Computed values

H/Si(100)-(2×1) at one H per dimer atom, reaction SiH3(NSi2H6) → SiH3* + NSi2H6* (opening one of the surface's Si-Si bonds), 1.18 nm² cell, gas at 10 Pa by transition-state theory on ωB97M-V//r2SCAN+rVV10 (remark: r2SCAN+rVV10 missed its lab check on sticking probabilities; the product can fall back, so it assumes a further step that takes 1 s; with estimated vibrations) → log10 of the net rate per site in s⁻¹, ignoring competing reactions (150 °C) -18.2, log10 of the net rate per site in s⁻¹, ignoring competing reactions (250 °C) -15.1, log10 of the net rate per site in s⁻¹, ignoring competing reactions (350 °C) -13.3, log10 of the net rate per site in s⁻¹, ignoring competing reactions (450 °C) -13.3
pristine Cu(111), reaction HfCp(NMe2)3 → Hf(C5H5)(NMe2)2* + NMe2* (HfCp(NMe2)3 = (cyclopentadienyl)tris(dimethylamido)hafnium) at a full inhibitor layer of butylphosphonic acid (bound by BuPO3H2 → PC4H10O3* + ½ H2; 5.4 per nm²), 1.48 nm² cell, gas at 10 Pa by transition-state theory on rev-vdW-DF2//r2SCAN+rVV10 (remark: not checked against measurements; a surface atom is drawn up, over an unknown barrier; from a constrained structure, not a true saddle; its electronic state is in doubt; the final products' energy is unknown; the inhibitors move aside, over an unknown barrier; with estimated vibrations) → log10 of the net rate per site in s⁻¹, ignoring competing reactions (150 °C) -42.2, log10 of the net rate per site in s⁻¹, ignoring competing reactions (250 °C) -35.2, log10 of the net rate per site in s⁻¹, ignoring competing reactions (350 °C) -30.4
pristine W(110), reaction HfCl4 → HfCl3* + Cl* at a full inhibitor layer of trichloro(propyl)silane (bound by Si(nPr)Cl3 → SiC3H7* + 3 Cl*; 1.3 per nm²), 1.48 nm² cell, gas at 10 Pa by transition-state theory on rev-vdW-DF2//r2SCAN+rVV10 (remark: not checked against measurements; from a constrained structure, not a true saddle; the inhibitors move aside, over an unknown barrier; with estimated vibrations) → log10 of the net rate per site in s⁻¹, ignoring competing reactions (150 °C) 4.2, log10 of the net rate per site in s⁻¹, ignoring competing reactions (250 °C) 3.9, log10 of the net rate per site in s⁻¹, ignoring competing reactions (350 °C) 1.4
amorphous TiO2 with 4.1 OH per nm², reaction [C4H10O3P]H* + HfCl4 → [C4H10O3P]HfCl3* + HCl at a full inhibitor layer of butylphosphonic acid (bound by BuPO3H2 + OH* → PC4H10O3* + H2O; 3.4 per nm²), 1.46 nm² cell, gas at 10 Pa by transition-state theory on HSE06-D3(BJ)//r2SCAN+rVV10 (remark: not checked against measurements; an unconfirmed saddle; one patch of a glass that a learned potential made; with estimated vibrations) → log10 of the net rate per site in s⁻¹, ignoring competing reactions (150 °C) 1.9, log10 of the net rate per site in s⁻¹, ignoring competing reactions (250 °C) 3.8, log10 of the net rate per site in s⁻¹, ignoring competing reactions (350 °C) 4.1
amorphous SiO2 with 4.1 OH per nm², carrying the product of O-H* + Mo(cht)(CO)3 → O-Mo(CO)3(cht·H)*, reaction Mo(CO)3(cht·H)* + H2 → Mo(CO)2(cht·H)(H2)* + CO, 1.45 nm² cell, gas at 10 Pa by transition-state theory on ωB97M-V//r2SCAN+rVV10 (remark: not checked against measurements; from a constrained structure, not a true saddle; one patch of a glass that a learned potential made; the slab has a lower form; with estimated vibrations) → log10 of the net rate per site in s⁻¹, ignoring competing reactions (150 °C) -7.9, log10 of the net rate per site in s⁻¹, ignoring competing reactions (250 °C) -6.0, log10 of the net rate per site in s⁻¹, ignoring competing reactions (350 °C) -4.7, log10 of the net rate per site in s⁻¹, ignoring competing reactions (450 °C) -3.8
amorphous Si3N4 surface with 4.3 NH2 nm⁻² and 4.3 NH nm⁻², reaction N-[C4H8O]* + Ru(EtCp)2 → N-Ru(EtCp)* + [C4H8O]EtCp* (Ru(EtCp)2 = bis(ethylcyclopentadienyl)ruthenium) at a full inhibitor layer of butanal (bound by butanal → C4H8O*; 0.9 per nm²), 1.16 nm² cell, gas at 10 Pa by transition-state theory on rev-vdW-DF2//r2SCAN+rVV10 (remark: not checked against measurements; a structure isn't fully relaxed; from a constrained structure, not a true saddle; its edge-sharing tetrahedra may be unusually reactive; one patch of a glass that a learned potential made; the final products' energy is unknown; the slab has a lower form; with estimated vibrations) → log10 of the net rate per site in s⁻¹, ignoring competing reactions (150 °C) -57.4, log10 of the net rate per site in s⁻¹, ignoring competing reactions (250 °C) -46.7, log10 of the net rate per site in s⁻¹, ignoring competing reactions (350 °C) -39.5
pristine Ru(0001), reaction Ru(tmm)(CO)3 → Ru(tmm)(CO)2* + CO* (Ru(tmm)(CO)3 = tricarbonyl(trimethylenemethane)ruthenium) at a full inhibitor layer of trimethoxy(propyl)silane (bound by Si(nPr)(OMe)3 → SiC6H15O3* + ½ H2; 1.9 per nm²), less one molecule per cell,, 1.57 nm² cell, gas at 10 Pa by transition-state theory on r2SCAN+rVV10 (remark: not checked against measurements; other bonds change too; with estimated vibrations) → log10 of the net rate per site in s⁻¹, ignoring competing reactions (150 °C) 4.2, log10 of the net rate per site in s⁻¹, ignoring competing reactions (250 °C) 4.2, log10 of the net rate per site in s⁻¹, ignoring competing reactions (350 °C) 4.1
pristine Mo(110), reaction Et2S → C2H5S* + C2H5* (Et2S = diethyl sulfide), 1.12 nm² cell, gas at 10 Pa by transition-state theory on optB88-vdW//r2SCAN+rVV10 (remark: r2SCAN+rVV10 missed its lab check on sticking probabilities; with estimated vibrations) → log10 of the net rate per site in s⁻¹, ignoring competing reactions (150 °C) 4.1, log10 of the net rate per site in s⁻¹, ignoring competing reactions (250 °C) 4.4, log10 of the net rate per site in s⁻¹, ignoring competing reactions (350 °C) 4.3, log10 of the net rate per site in s⁻¹, ignoring competing reactions (450 °C) 4.3
hydroxylated m-ZrO2(-111) with 4.5 × 10¹⁴ bridging OH/cm², reaction [C4H9S]* + Ru(EtCp)2 → EtCp* + [C4H9S]Ru(EtCp) (Ru(EtCp)2 = bis(ethylcyclopentadienyl)ruthenium) at a full inhibitor layer of butanethiol (bound by BuSH + OH* → C4H9S* + H2O; 3.0 per nm²), 1.33 nm² cell, gas at 10 Pa by transition-state theory on optB88-vdW//r2SCAN+rVV10 (remark: not checked against measurements; no saddle was found; the products lie above the transition state; with estimated vibrations) → log10 of the net rate per site in s⁻¹, ignoring competing reactions (150 °C) -31.1, log10 of the net rate per site in s⁻¹, ignoring competing reactions (250 °C) -24.3, log10 of the net rate per site in s⁻¹, ignoring competing reactions (350 °C) -19.7
amorphous Al2O3 with 7.2 OH/nm², reaction [C2H3O2]* + Ru(EtCp)2 → EtCp* + [C2H3O2]Ru(EtCp)* (Ru(EtCp)2 = bis(ethylcyclopentadienyl)ruthenium) at a full inhibitor layer of acetic acid (bound by AcOH + OH* → C2H3O2* + H2O; 5.4 per nm²), 1.11 nm² cell, gas at 10 Pa by transition-state theory on optB88-vdW//r2SCAN+rVV10 (remark: not checked against measurements; crowded by its periodic images; from a constrained structure, not a true saddle; one patch of a glass that a learned potential made; the final products' energy is unknown; the reference layer relaxed to a lower form; the slab has a lower form; with estimated vibrations) → log10 of the net rate per site in s⁻¹, ignoring competing reactions (150 °C) -51.6, log10 of the net rate per site in s⁻¹, ignoring competing reactions (250 °C) -42.2, log10 of the net rate per site in s⁻¹, ignoring competing reactions (350 °C) -35.8
bare TiSi2(001) in the C54 phase, reaction RuCpEt(CO)2 → Ru(C5H5)(CO)2* + Et* (RuCpEt(CO)2 = dicarbonyl(cyclopentadienyl)(ethyl)ruthenium), 1.57 nm² cell, gas at 10 Pa by transition-state theory on r2SCAN+rVV10 (remark: this method missed its lab check on sticking probabilities; a higher saddle may lie on the way; includes a rearrangement of the surface; other bonds change too; the adsorbed molecule has a nearly broken bond; the slab has a lower form; with estimated vibrations) → log10 of the net rate per site in s⁻¹, ignoring competing reactions (150 °C) -3.6, log10 of the net rate per site in s⁻¹, ignoring competing reactions (250 °C) -0.5, log10 of the net rate per site in s⁻¹, ignoring competing reactions (350 °C) 1.6, log10 of the net rate per site in s⁻¹, ignoring competing reactions (450 °C) 3.0
amorphous HfO2 with 6.7 OH per nm², reaction O-H* + Ru(tmm)(CO)3 → O-Ru(CO)3(tmm·H)* (Ru(tmm)(CO)3 = tricarbonyl(trimethylenemethane)ruthenium), 1.19 nm² cell, gas at 10 Pa by transition-state theory on ωB97M-V//r2SCAN+rVV10 (remark: r2SCAN+rVV10 missed its lab check on sticking probabilities; one patch of a glass that a learned potential made; the product can fall back, so it assumes a further step that takes 1 s) → log10 of the net rate per site in s⁻¹, ignoring competing reactions (150 °C) -8.9, log10 of the net rate per site in s⁻¹, ignoring competing reactions (250 °C) -8.9, log10 of the net rate per site in s⁻¹, ignoring competing reactions (350 °C) -9.8, log10 of the net rate per site in s⁻¹, ignoring competing reactions (450 °C) -10.4
Cu2O(100) with 5.6 bridging OH per nm² (a model of copper's native oxide), reaction Ru(EtCp)2 → C14H17Ru* + H* (by C-H scission; Ru(EtCp)2 = bis(ethylcyclopentadienyl)ruthenium) at a full inhibitor layer of butylphosphonic acid (bound by BuPO3H2 + OH* → PC4H10O3* + H2O; 5.6 per nm²), less one molecule per cell,, 1.43 nm² cell, gas at 10 Pa by transition-state theory on r2SCAN+rVV10 (remark: not checked against measurements; a surface atom is drawn up, over an unknown barrier; from a constrained structure, not a true saddle; the final products' energy is unknown; the reference layer relaxed to a lower form; with estimated vibrations) → log10 of the net rate per site in s⁻¹, ignoring competing reactions (150 °C) -32.4, log10 of the net rate per site in s⁻¹, ignoring competing reactions (250 °C) -26.3, log10 of the net rate per site in s⁻¹, ignoring competing reactions (350 °C) -22.1
bare TiN(100), reaction SiH3(nBu) → C4H11Si* + H* (by C-H scission, with the H going to the surface's N; SiH3(nBu) = butylsilane), 1.16 nm² cell, gas at 10 Pa by transition-state theory on optB88-vdW//r2SCAN+rVV10 (remark: r2SCAN+rVV10 missed its lab check on sticking probabilities; the product can fall back, so it assumes a further step that takes 1 s; with estimated vibrations) → log10 of the net rate per site in s⁻¹, ignoring competing reactions (150 °C) -13.9, log10 of the net rate per site in s⁻¹, ignoring competing reactions (250 °C) -14.0, log10 of the net rate per site in s⁻¹, ignoring competing reactions (350 °C) -14.0, log10 of the net rate per site in s⁻¹, ignoring competing reactions (450 °C) -13.9
a-MoO3 with 4.1 OH/nm² (Mo native oxide model), reaction SiMe2(NMe2)2 → SiC6H18N2(H)* (in which the surface's O-H bond parts, with what it took from the surface in brackets; SiMe2(NMe2)2 = bis(dimethylamino)dimethylsilane), 1.46 nm² cell, gas at 10 Pa by transition-state theory on HSE06-D3(BJ)//r2SCAN+rVV10 (remark: r2SCAN+rVV10 missed its lab check on sticking probabilities; an electron probably moves on adsorption; no saddle was found; one patch of a glass that a learned potential made; the adsorbed molecule is an ion; the product can fall back, so it assumes a further step that takes 1 s) → log10 of the net rate per site in s⁻¹, ignoring competing reactions (150 °C) 3.7, log10 of the net rate per site in s⁻¹, ignoring competing reactions (250 °C) 0.2, log10 of the net rate per site in s⁻¹, ignoring competing reactions (350 °C) -2.2, log10 of the net rate per site in s⁻¹, ignoring competing reactions (450 °C) -3.9